Simulation summary

Formula, Space group, System, Theory, Result, measured
aluminum chloride, "R-3, #148", pressure: 6 GPa, HSE06+D3, lattice constant a 5.715 Å; lattice constant c 16.09 Å; density 2.918 g/cm³; mean distance to the nearest neighbour 2.278 Å; shortest distance from Cl to its first shell of neighbours 2.278 Å; longest distance from Cl to its first shell of neighbours 2.280 Å, AlCl3 (C2/m) at ambient pressure: density 2.44 g/cm³ (given as relative density)
platinum diselenide, "Fd-3m, #227", -, GGA-PBEsol, lowest optical phonon at the zone centre (negative if imaginary) 67.08 cm⁻¹, -